{"formula": "rhombohedral potassium hexafluorophosphate", "sg": "R-3", "xc": "HSE12s", "calculated smallest valence-to-conduction band gap at the same k-point [eV]": 10.78}
{"formula": "monoclinic Ga6AlN7", "sg": "Cm", "case": "point defect V_N^0 (site 2 of 7), 28-atom supercell, referenced to the pure elements", "xc": "r2SCAN", "ΔEf [eV]": 4.19}
{"formula": "tetragonal TaMo", "sg": "I4/mmm", "case": "point defect Ti_Ta (8-fold site), substituted fraction x = 1/16", "xc": "r²SCAN+SOC", "remark": "doubtful: it includes the strain energy of another functional's geometry", "substitutional energy [eV]": 0.21}
{"formula": "tetragonal YPd7Si2", "sg": "I4/mmm", "case": "(100) face, slab thickness = 4.0 Å", "xc": "HSE12", "remark": "doubtful: it includes the strain energy of another functional's geometry", "surface energy per unit area [J/m²]": 1.51}
{"formula": "hexagonal Hf4AlC2Te", "sg": "P-6m2", "case": "point defect Al_Hf^0 (site 1 of 2), simulation box of 32 atoms", "xc": "r2SCAN", "D(E) averaged from about 0.4 eV below to about 0.4 eV above EF [states/eV per atom]": 0.274}
{"formula": "monoclinic HfPd5Cu2", "sg": "C2/m", "case": "point defect V_Cu^0, 32-atom supercell, referenced to the pure elements", "xc": "HSE06", "remark": "doubtful: it includes the strain energy of another functional's geometry", "ΔEf [eV]": 1.07}
{"formula": "monoclinic Mg2Sc2MnS6", "sg": "C2/m", "case": "(110) face, slab thickness = 15.7 Å", "xc": "r2SCAN", "magnetic moment [μB per atom]": 0.45}
{"formula": "rhombohedral In5Bi", "sg": "R32", "case": "(10-10) face, slab thickness = 6.6 Å", "xc": "HSE06", "calculated energy gap [eV]": 0.00}
{"formula": "B2 NiAl", "sg": "Pm-3m", "case": "Hf substituting for Ni, 1 in 16", "xc": "PBEsol", "substitutional energy [eV]": 2.97}
{"formula": "Hf8C3N3S2", "sg": "P-3m1", "case": "neutral Hf vacancy (next to 6 N), 48-atom cell, from the pure elements", "xc": "SevenNet-0 (machine-learned potential)", "ΔEf [eV]": 2.32}
{"formula": "orthorhombic HfRhSi", "sg": "Pnma", "case": "(100) face, slab thickness = 12.9 Å", "xc": "r²SCAN+SOC", "calculated energy gap [eV]": 0.00}
{"formula": "orthorhombic NaNpCO5", "sg": "Pmn21", "case": "(100) face, slab thickness = 9.7 Å", "xc": "PET-OMat-S (machine-learned potential)", "surface energy per unit area [J/m²]": 0.80}
{"formula": "Na2Cu2ZrS4", "sg": "C2/m", "case": "(010) surface, 5.5 Å film", "xc": "HSE06", "electron affinity (EA) [eV]": 2.94}
{"formula": "cubic Nb3Au", "sg": "Pm-3n", "case": "point defect Rh_Au, substituted fraction x = 1/8", "xc": "vdW-DF-cx", "remark": "doubtful: it includes the strain energy of another functional's geometry", "substitutional energy [eV]": -0.59}
{"formula": "trigonal WTiC2", "sg": "P31m", "xc": "PBEsol", "bulk elastic modulus [GPa]": 254}
{"formula": "hexagonal Ti2TaZn6", "sg": "P6/mmm", "case": "point defect Ta_Zn^0, simulation box of 27 atoms", "xc": "r²SCAN+SOC", "D(E) averaged from about 0.4 eV below to about 0.4 eV above EF [states/eV per atom]": 0.637}